Zn(C2H5)2 on bare Rh(111), coverage 1.01 per nm², reacted: split into ZnC2H5 (on Rh) and C2H5 (on Rh), 1 Zn-C bond opened by r2SCAN+rVV10 -> net Bader charge on the adsorbate's original atoms 0.14 e, change in work function on adsorption (ΔΦ) -0.61 eV
gas-phase reaction Ti(C5Me5)H3 → Ti(C5Me5)H2 + H by ωB97M(2)//PBE0-D3(BJ) (remark: not checked against measurements; a structure keeps a stray imaginary mode) -> BDE at 298 K 248.7 kJ/mol
electron-impact fragmentation of CHClBrI gas into the cation CClBrI⁺ and the atomic anion H⁻ by B2GP-PLYP-D3(BJ)//ωB97X-D3(BJ) (remark: not checked against measurements) -> thermodynamic threshold energy at 0 K 10.99 eV
aluminum, substitutional Mo (Mo$_\text{Al}$) by DFT (PBEsol) (remark: this method missed its lab check) -> Ω$_{rel}$ -5.1 Å3, dE_f/dε for biaxial strain in the (111) plane, tension positive 29 meV/%, strain coefficient of the formation energy for uniaxial stress along [100], tension positive 8 meV/%
InGaZnO$_{4}$ (amorphous, low density, 4.75 g/cm³), O atom (bonded to 3 In and 1 Zn; to 2 In and 1 Zn without the defect; 3.09 Å from the defect) at interstitial H (charge -1; as H on metal; nearest metals In at 1.8 Å, Ga at 2.8 Å, In at 3.1 Å, In at 3.1 Å and Zn at 3.2 Å) by LAK on r2SCAN geometries (remark: such values missed their lab check; a learned potential made the glass; usually not the lowest form at this charge) -> ¹⁷O QCC (C_Q) 2.26 MHz
SiO$_{2}$(101) (α-cristobalite, single SiOH: 4.9 nm⁻²), Cl atom (in Cl4HMoO; bonded to Mo; one of 4 alike) of the adsorbed product of the step O-H* + MoOCl4 → O-MoCl4(OH)*, adsorption density 0.61 nm⁻² by r2SCAN ΔSCF on r2SCAN+rVV10 geometries (remark: not checked against measurements; the product may have lower forms) -> Cl 2p3/2 XPS chemical shift referenced to the Cl atom bonded to Mo in the free MoOCl$_{4}$ molecule -1.26 eV, initial-state term of ΔE$_{B}$(Cl 2p3/2) relative to Cl attached to Mo in MoOCl$_{4}$ gas -0.44 eV, final-state term of ΔBE(Cl 2p3/2) vs. gas-phase MoOCl$_{4}$ (reference Cl bonded to Mo) -0.82 eV
hydrogenated amorphous SiC with 42 atomic percent hydrogen (simulated as Si$_{40}$C$_{44}$H$_{60}$), reaction Si-H + H2O → Si-OH + H2 of one molecule with one Si-H bond, local geometry of one 1.49 Å bond selected for an energetically low transition state: target Si 1.49 Å from its H and 1.86, 1.90 and 1.92 Å from its three C, outgoing H linked to 1 Si by transition-state theory on r2SCAN+rVV10 (remark: not checked against measurements; the glass is a bond-switching model; no tunnelling or back reaction) -> log10 of the frequency factor in s⁻¹ at 900 °C, zero-point term included 11.6
bare TiN(100) slab, reaction [C4H7O]* + Ru(PhEt)(Et-chd) → [C4H7O]Ru(PhEt)* + Et-chd (Ru(PhEt)(Et-chd) = (1-ethyl-1,4-cyclohexadiene)(ethylbenzene)ruthenium) at a full inhibitor layer of butanal (bound by butanal → C4H7O* + ½ H2; 5.6 per nm²), less one molecule per cell,, lateral cell area 1.78 nm², under 10 Pa of gas by transition-state theory on rev-vdW-DF2//r2SCAN+rVV10 (remark: not checked against measurements; from a constrained structure, not a true saddle; the true top may be higher; with estimated vibrations) -> Arrhenius activation energy of the reaction from the adsorbed state at 250 °C 3.03 eV, log10 of the surface reaction rate constant relative to the adsorbed state, k in s⁻¹, T = 250 °C -15.3, log10 of the probability of reaction per gas-surface collision at 250 °C -29.9
an As dangling bond (backed by one Al, one Ga and one In) near the interface of Al2O3 on As-terminated In0.5Ga0.5As(001), 1.1 Å into the In0.5Ga0.5As from interface 1, the upper As-terminated (001) face of In0.5Ga0.5As against Al2O3, total charge +1, reaction: As-H → bare As + H in a nearby bond by r2SCAN + harmonic transition-state theory (remark: one path at one site in one model; the bonds that change differ from those named; may include a change elsewhere in the stack; only H's modes are counted; no tunnelling; not checked against measurements) -> reverse-rate isotope ratio, H over D, at T = 125 °C 2.6, reverse-rate isotope ratio, H over D, at T = 400 °C 1.9
a-In-Ga-O (cation ratio In:Ga = 1:2), O atom (bonded to 3 Ga at 1.83 to 2.08 Å), quenched, defect-free, sample ID 2 by r2SCAN with semicore states (remark: such values missed their lab check; a learned potential made the glass) -> ¹⁷O QCC (C_Q) 4.00 MHz
ZrO$_{2}$:(Al,F) in the polar Pca2₁ phase, 3.12% cation-site Al and 1.56% anion-site F, σ = 0, single SQS configuration, Zr$_{31}$AlO$_{63}$F by r2SCAN meta-GGA (remark: not checked against measurements) -> unit-cell dimension a 5.293 Å, b-axis lattice constant 5.060 Å, c-axis length 5.094 Å
hexagonal silicon carbide (space group P6$_{3}$mc), C_i at the Si-terminated core of the 90° Shockley partial of a basal-plane dislocation, 4H polytype, Burgers vector 1/3⟨1-100⟩, line along ⟨11-20⟩, glide plane (0001), core structure: glide set, with the double-period reconstruction, one defect per 12.3 Å of line by r2SCAN meta-GGA (remark: this method missed its lab check in Si; the core shifts or is rebuilt, so it depends on the defects' spacing) -> binding energy to the dislocation (positive = attractive) at a Fermi level 0.48 eV above the VBM 3.60 eV, binding energy to the dislocation (positive = attractive) at a Fermi level 2.4 eV above the VBM 4.13 eV
otherwise H-covered Si(001) with a (2×1) reconstruction, reaction PH3(g) → PH2* + H* (dissociative adsorption) at neighbouring atoms of two dimers in one row (bare Si and bare Si), 2.36 nm² slab cell by RPBE//r2SCAN+rVV10 (remark: not checked against measurements) -> adsorption energy prior to reaction, negative for binding -0.62 eV, reaction energy from separated reactants to product -2.15 eV
gaseous RuS2⁻, quartet, anion of: ruthenium disulfide by ωB97X-D3(BJ) (remark: a ground state's spin is unsure) -> Hirshfeld charge q(Ru) 0.07 e, Hirshfeld charge on each S atom -0.54 e, Hirshfeld spin population ρ$_{spin}$(Ru) 2.31, Hirshfeld spin population per S atom 0.35
monoclinic HfO2 (space group P21/c), interstitial Hf, in its lowest form at each charge by HSEsol (remark: not checked against measurements) -> V$_{rel}$ (q = +3, E$_{F}$ = VBM) 16.1 Å3, relaxation volume in charge state +3 with the Fermi level at the conduction band minimum 21.5 Å3
a-In-Zn-O (cation ratio In:Zn = 1:3), Zn atom (bonded to 4 O at 1.92 to 2.05 Å), quenched, defect-free, sample ID 1 by r2SCAN meta-GGA (remark: such values missed their lab check; a learned potential made the glass) -> ⁶⁷Zn quadrupole coupling constant (C_Q) 17.3 MHz, asymmetry η$_{Q}$ of the quadrupole coupling tensor 0.47
surface reaction AlH$_{2}$I_ads → AlH$_{2}$_ads + I_ads on RhAl(110), Al/Rh termination by rev-vdW-DF2 (remark: this method missed its lab check; a bond is so stretched that an adsorbate may be little more than its pieces; the barrier may be far too high, as the path may not begin at the reactant's lowest pose; the saddle is mainly another motion than the bond's breaking) -> E$_{TS}$ − E$_{IS}$, with the adsorbed reactant as initial state 0.61 eV
Cl-covered cubic TaN(100) at a coverage of 20.8 Cl atoms/nm², starting from the clean surface, reaction 1/2 Cl2(g) → Cl(surface), lateral cell area of 0.77 nm² by r2SCAN+rVV10 (remark: not checked against measurements; a rebuilt layer, which a real surface needn't reach; r2SCAN+rVV10's magnetism here may be an artefact; the slab may be too thin; the starting surface has a lower form) -> integral reaction energy at this coverage, averaged from zero coverage -2.32 eV, average ΔE of reaction over the coverage range from 15.6 per nm² to the present coverage -2.05 eV
amorphous indium gallium zinc oxide with an atomic ratio of In:Ga:Zn = 3:1:2, Zn atom (bonded to 5 O; 3.67 Å from the defect) at an O vacancy holding one H (charge +1; as H on metal; the missing O was bonded to 2 In and 1 Ga; nearest metals In at 2.0 Å, In at 2.4 Å, Ga at 2.4 Å, Ga at 3.2 Å and Zn at 3.5 Å) by r2SCAN meta-GGA (remark: such values missed their lab check; a learned potential made the glass) -> ⁶⁷Zn quadrupole coupling constant (C_Q) 28.3 MHz, asymmetry η$_{Q}$ of the quadrupole coupling tensor 0.55
dissociative electron capture by gaseous IrF$_{3}$Cl to give IrF$_{3}$ + Cl⁻ by r2SCAN-D4//ωB97X-D3(BJ) (remark: not checked against measurements) -> thermodynamic threshold energy at 0 K -0.22 eV
amorphous indium gallium zinc oxide with an atomic ratio of In:Ga:Zn = 5:1:6, In atom (bonded to 5 O; 2.40 Å from the defect) at interstitial H (charge -1; as a hydroxyl; nearest metals Zn at 2.1 Å, In at 2.4 Å, Zn at 2.5 Å, Zn at 2.6 Å and Zn at 2.9 Å) by r2SCAN meta-GGA (remark: not checked against measurements; a learned potential made the glass; the structure isn't a minimum in HSE06; it may ionize in a larger cell; metals trap two of the electrons, and in HSE06 such forms are almost never as stable as charge +1; includes a lasting rearrangement of the glass; without the cell's charged background, about 0.2 eV higher per unit of positive charge; with the core hole its sign may differ) -> initial-state ΔBE(In 1s) vs. the In mean in the defect-free film -0.12 eV, initial-state In 1s core-level binding energy shift relative to the same atom in the defect-free structure 0.23 eV
V_O–N complex near the a-Al$_{2}$O$_{3}$/a-InGa$_{3}$Zn$_{2}$O$_{8}$ interface, in the amorphous InGa$_{3}$Zn$_{2}$O$_{8}$, 1.1 Å away from interface 1 by r2SCAN meta-GGA (remark: one site in one model; shallow levels aren't counted; includes a wider rearrangement of the stack; its depth differs with its charge) -> stable defect charge at E$_{F}$ − E$_{V}$ = 0, with E$_{V}$ that of a-InGa$_{3}$Zn$_{2}$O$_{8}$ 4 e, equilibrium defect charge in the n-type limit, E$_{F}$ = E$_{C}$ of amorphous InGa$_{3}$Zn$_{2}$O$_{8}$ -1 e
gas-phase dissociative electron attachment e⁻ + ZnEt(NHMe) → Zn(NHMe) + C2H5⁻ by B2GP-PLYP-D3(BJ)//ωB97X-D3(BJ) (remark: not checked against measurements) -> thermodynamic threshold energy at 0 K 3.25 eV
a-In-Ga-O (cation ratio In:Ga = 3:1), O atom (of a hydroxyl; neighbours In at 2.14 Å (which has 6 O), In at 2.25 Å (6 O), In at 2.27 Å (6 O); H at 0.995 Å; 0.99 Å from the defect) at an O vacancy holding two H (charge +2; as one H on metal and a hydroxyl; the missing O was bonded to 1 In and 2 Ga; nearest metals In at 1.8 Å, Ga at 1.8 Å, Ga at 2.7 Å, Ga at 2.9 Å and Ga at 3.5 Å) by LAK on r2SCAN geometries (remark: such values missed their lab check; a learned potential made the glass) -> ¹⁷O QCC (C_Q) -4.76 MHz, asymmetry η$_{Q}$ of the quadrupole coupling tensor 0.47
hexagonal Ta$_{2}$AlC (space group P6$_{3}$/mmc), Co diffusion via vacancies, replacing aluminum, with an aluminum-site vacancy as its partner by r2SCAN meta-GGA (remark: not checked against measurements) -> solute–vacancy binding energy (positive = attractive) -0.14 eV
polar orthorhombic (Pca21) HfO2 with Y on 6.25% of the cation sites and compensating vacancies on 1.56% of the O sites, (001) film at 0% biaxial strain, one quasi-random Hf30Y2O63 cell, single domain, axis 1 the long one and 3 along the polarization as counted from fluorite by DFT-LDA (remark: not checked against measurements) -> e33 piezoelectric coefficient -1.40 C m⁻², e31 piezoelectric coefficient -1.02 C m⁻², e32 piezoelectric coefficient -1.30 C m⁻², e15 piezoelectric coefficient -0.11 C m⁻², e24 piezoelectric coefficient 0.68 C m⁻²
NH$_{3}$* dissociation to NH$_{2}$* and H* on the PhEt-covered Mo(110) surface (1.7 PhEt/nm²), 1.75 nm² cell, PhEt: ethylbenzene by optB88-vdW//rev-vdW-DF2 (remark: the same calculation in rev-vdW-DF2 missed its lab check on clean surfaces' barriers; the search may have missed a lower arrangement of the layer; the clean surface's cell may differ in width) -> coverage-induced shift of the transition-state energy from its clean-surface value, both relative to the gas phase 0.18 eV
reaction Ti(CH2)* → Ti* + CH2* on Si-terminated C54-TiSi2(111) by optB88-vdW//rev-vdW-DF2 (remark: the same calculation in rev-vdW-DF2 missed its lab check; the saddle has no imaginary mode on a rigid slab) -> E$_{TS}$ − E$_{IS}$, with the adsorbed reactant as initial state 0.78 eV
reaction Ru(chd)(CO)3* + O* → Ru(cyclo[CH2CHCHCHCHCH])(CO)3* + OH* on Ru(0001), chd: 1,3-cyclohexadiene by r2SCAN+rVV10//rev-vdW-DF2 (remark: the same calculation in rev-vdW-DF2 missed its lab check) -> activation energy relative to the separately adsorbed reactants 1.84 eV
near-interface dangling-bond defect on a Si atom bonded to three O atoms, in SiO$_{2}$ on (001) silicon (model 4), in the amorphous SiO$_{2}$, 3.8 Å away from interface 1 by HISS (remark: one site in one model; shallow levels aren't counted) -> Fermi-level-independent charge state within the band gap of Si 1 e
the C49 ZrSi2(001) / 2.4 O atoms per nm² / C49 ZrSi2(001) junction, listed from the bottom up, close-packed rows parallel by RPBE (remark: the same calculation in r2SCAN missed its lab check; an idealized interface) -> minimum work of separation 1.85 J m-2
GeH(GeH$_{3}$)(SiH$_{3}$)–SiH$_{3}$ + H2O (aqueous Ge–Si cleavage, SiGe cluster model), in neat water with 3 additional explicit waters, direct route without adduct formation by ωB97M-V/SMD//B3LYP-D4 (remark: this method missed its lab check) -> reactant-complex free energy at 25 °C, referenced to the free reactants 19.2 kJ/mol, relative Gibbs free energy of TS1 (Ge-O bond making, Ge-Si bond breaking, 25 °C, separated reactants = 0) 196.2 kJ/mol, free energy at 25 °C of the bond-cleaved intermediate with a new group on the centre, relative to the isolated reactants 191.4 kJ/mol, free energy of the product complex with respect to the isolated reactants at 25 °C 30.4 kJ/mol